[r²SCAN+rVV10//rev-vdW-DF2] NH3 adsorbed on Ru(0001) precovered with 13.8 O per nm², 1.02 nm² cell (remark: the same calculation in rev-vdW-DF2 missed its lab check on clean surfaces): adsorption energy E_ads (negative = bound) = -0.89 eV, E_ads − E_ads(clean surface), positive if weaker = 0.41 eV
[HISS] SiO₂ layer on Si(001) (model no. 3), Si dangling bond (backed by three Si, a centre of the Pb family) near the interface, 0.9 Å into the Si from interface 1, total charge 0, reaction: Si-H + H2O → Si-OH + H2 (remark: one path at one site in one model; not checked against measurements): barrier height for the reverse reaction = 1.94 eV
[HSE06 on r²SCAN geometries] Ga-Zn-O in the amorphous phase (Ga:Zn at. ratio 1:5), O atom (bonded to 1 Ga and 3 Zn; 3.57 Å from the defect) at interstitial H (charge +1; as a hydroxyl; nearest metals Zn at 2.6 Å, Zn at 2.6 Å, Zn at 2.7 Å, Zn at 3.1 Å and Ga at 3.4 Å) (remark: such values missed their lab check; a learned potential made the glass; includes a lasting rearrangement of the glass): ¹⁷O quadrupolar coupling constant C_Q = 2.46 MHz
[r²SCAN+rVV10] α-cristobalite SiO2(101) with 4.9 single silanols per nm², band of the bend of OH bonded to In and Si (one mode per cell) at the reacting site after the step O-SiMe3* + InMe3 → O-InMe2* + SiMe4 (earlier: SiMe3(NMe2) binds at O-H and loses NMe2 as HNMe2), 1.6 nm² cell (remark: such values missed their lab check in r2SCAN+rVV10; the product may have lower forms): wave number (harmonic) = 1080 cm^-1, ω_harm (D in place of H) = 815 cm^-1
[r2SCAN meta-GGA] threefold-coordinated Si atom with one dangling bond and three Si neighbours, near the interface between HfO₂ and Si(001), 0.7 Å into the Si from interface 2, the lower (001) face of Si against HfO2, total charge -1, reaction: Si-H → bare Si + H in a nearby bond (remark: one path at one site in one model; only H's modes are counted, with one too many at the saddle; the same calculation in HSE06 missed its lab check): change in forward barrier height due to zero-point energy, for hydrogen = -0.008 eV, ZPE correction to E_a,fwd with D in place of H = -0.005 eV, ΔZPE of the reverse barrier with hydrogen = -0.009 eV, zero-point vibrational energy correction to the reverse activation barrier, deuterium isotope = -0.006 eV, zero-point energy correction to the reaction energy, with hydrogen = 0.001 eV, ΔE_ZPE (reaction, D) = 0.001 eV
[rev-vdW-DF2] CH₃C(CH₂)CH₃ adsorbate on the silicon-terminated (110) face of Mo₃Si already covered by 14.8 additional silicon atoms per square nanometer, cell cross-section 1.35 nm^2 (remark: this method missed its lab check on clean surfaces; the surface itself rearranges; the layer rearranges into a higher form than its reference, and a lower one may exist; an adsorbed state may be short-lived; the layer has a lower arrangement that the search missed): adsorption energy E_ads (negative = bound) = -1.56 eV
[r²SCAN+rVV10] otherwise hydrogen-terminated Ge(110) surface, band of the bend of GeH bonded to three Ge (2 modes per cell) beside the reacting site before the step AsH3(g) → AsH2* + H* (at two bonded surface atoms (bare Ge and bare Ge)), supercell cross-section 1.4 nm² (remark: not checked against measurements): absolute IR intensity A per cell (E-field perpendicular to the surface) = 1.5 km/mol
[r2SCAN meta-GGA] hexagonal BN, C-Mg pair (C_B–Mg_B), at the measured lattice, charge 0, C1 symmetry, atom: the defect's C, with 3 N as neighbours: highest local vibrational mode (LVM) frequency with only this atom allowed to move = 1290 cm^-1, ν̃_E (intermediate-stiffness axis, all other atoms fixed) = 1114 cm^-1, single-atom vibrational frequency in the softest direction with all other atoms frozen = 696 cm^-1
[r²SCAN on r²SCAN+rVV10 geometries] bare (0001) β-Si₃N₄, C atom (in C10H29N5Ta; bonded to 3 H and N; C-N 1.51 Å; one of 2 alike) of reacted Ta(NMe2)5 (split into C8H23N4Ta (on N and Si), H (on N) and C2H6N (on Si)), adsorbed at an areal density of 0.67/nm² (remark: the surface is metastable, as it has a lower form; other products may be lower): ground-state partial charge on C from Bader analysis = 0.20 e, Bader charge of C with the core hole (hole charge included) = -0.83 e, Bader electrons gained by the adsorbate upon core-hole creation (overestimates the charge transfer) = 0.17, spread of the C 1s initial-state shifts across like atoms (highest minus lowest) = 0.31 eV
[RPBE//rev-vdW-DF2] 1,3-CHD on Ir(111) with 2.9 preadsorbed CH₂CHCH₂ per nm², 1.03 nm² cell, chd: 1,3-cyclohexadiene (remark: the same calculation in rev-vdW-DF2 missed its lab check on clean surfaces; the layer rearranges into a higher form than its reference, and a lower one may exist): adsorption energy E_ads (negative = bound) = 0.76 eV, E_ads − E_ads(clean surface), positive if weaker = 1.57 eV
[r2SCAN meta-GGA] cubic VN in Fm3̄m, under uniaxial tension along [111], all other stress components relaxed (remark: in r2SCAN the structure is unstable, or nearly so, even before it's strained): transverse strain perpendicular to the loading direction and to [11̄0] at 1% tensile strain = -0.3 %, transverse strain perpendicular to the loading direction and to [11̄0] at 2.5% tensile strain = -0.8 %, transverse strain perpendicular to the loading direction and to [11̄0] at 5% tensile strain = -1.5 %, transverse strain perpendicular to the loading direction and to [11̄0] at 7.5% tensile strain = -2.3 %, transverse strain perpendicular to the loading direction and to [11̄0] at 10% tensile strain = -3.1 %, transverse strain perpendicular to the loading direction and to [11̄0] at 12.5% tensile strain = -3.9 %
[HSE06 on r²SCAN geometries] cubic GaSb in F4̄3m, (111)[1̄1̄2] shear loading, all other σ_ij = 0 (remark: the same calculation in r2SCAN missed its lab check): τ_ideal (est. at r2SCAN γ_peak) = 7.65 GPa